1. CaZnAs (110) in C2/m, 11.6 Å thick: PBEsol IP 3.22 eV
2. Au₄Cu₃ (100) in I4/mmm, 4.4 Å thick: optPBE-vdW (remark: doubtful) N(E) within ~0.2 eV of EF 0.359 states/eV per atom
3. IrCo5 in Cm, neutral Co vacancy (site 1 of 5), 36-atom cell, Co-rich: r2SCAN formation energy 1.73 eV
4. Ti₂PdSi₂ in P4/mbm: r2SCAN N(E) within ~0.4 eV of EF 0.532 states/eV per atom, G_VRH 102.6 GPa, polycrystalline Young's modulus (Hill) 255.6 GPa, elastic stiffness c11 301.5 GPa, elastic stiffness c12 106.3 GPa, elastic stiffness c13 117.1 GPa
5. Ca₃Cu₂Ga₉ in Immm: rev-vdW-DF2 (remark: doubtful: it includes the strain energy of another functional's geometry) ΔEf -0.41 eV per atom
6. Cd₄Sn₅GeO₁₆ in P1̄: PBEsol calculated widest band gap in the vicinity of the Fermi level 0.987 eV, calculated HOMO-LUMO energy gap ΔEHL 0.987 eV
7. In₄Al₅GaAs₈Bi₂ in C2: AK13 harmonic mean of the directional hole effective masses 0.203 m_e
8. AgS2 in Cc, neutral Ag-on-S antisite (site 4 of 4), 36-atom cell, S-rich: vdW-DF2 (remark: doubtful: it includes the strain energy of another functional's geometry) formation energy 1.26 eV
9. IrNiPd₄ in Amm2: MS-PBEl (remark: doubtful: it includes the strain energy of another functional's geometry) energy relative to the composition-weighted average of IrNi₅ and IrPd₅ in their Amm2 forms -19.90 meV atom⁻¹
10. Mg₃Y₄Ir in P4/mmm, Sc-on-Y substitution (14-fold site), substituted fraction x = 1/16: PET-OMAD-S (machine-learned potential) energy of substitution 0.15 eV
11. Sn₂Ge₈Se₃S₃Te₄ in Amm2: HSE06 (remark: doubtful: it includes the strain energy of another functional's geometry) energy relative to the composition-weighted average of SnGe₄Se₃Te₂ and SnGe₄S₃Te₂ in their I4mm forms 3.592 meV atom⁻¹
12. ilmenite zinc metastannate (101̄1), 8.7 Å thick: PBEsol electron affinity (EA) 5.51 eV
13. InGaAs₂ in Pmc2₁, neutral As vacancy (site 2 of 2), 32-atom host supercell: r2SCAN average nearest-neighbor outward relaxation at the defect site -0.172 Å, maximum host-atom displacement 0.540 Å
14. Fe₄Pt in I4/m: r2SCAN a 6.595 Å, c-axis length 2.906 Å, ρ_calc 11.00 g/cc, mean nearest-neighbour distance 2.515 Å, smallest interatomic separation 2.493 Å
15. NbWSe₃Te in P3m1, Sb-on-Te substitution (site 2 of 2), substituted fraction x = 1/6: rVV10 N(E) within ~0.4 eV of EF 0.571 states/eV per atom
16. scandium antimonide (112̄0) in P6₃/mmc, 6.1 Å thick: HSE06 calculated Eg (direct) 0.385 eV